Simulation summary

Q: What does r²SCAN+SOC give for the (001) facet of In₂PdCa [Cmcm] (slab thickness = 15.5 Å) (remark: doubtful: it includes the strain energy of another functional's geometry)?
A: The γ_surf is 1.14 J m⁻².

Q: What does TM give for the (111) surface of Ni3Sb [Pm-3m] (4.2 Å film) (remark: doubtful: it includes the strain energy of another functional's geometry)?
A: The γ_surf is 1.66 J m⁻².

Q: What does DFT (r2SCAN) give for the (001) facet of Ni₃Pt₄Co₂ [C2/m] (slab thickness = 12.8 Å)?
A: The γ_surf is 1.27 J m⁻².

Q: What does MACE-MPA-0 (machine-learned potential) give for the (010) facet of Zn₂MgSe₂Te [Cm] (slab thickness = 6.2 Å)?
A: The γ_surf is 0.32 J m⁻².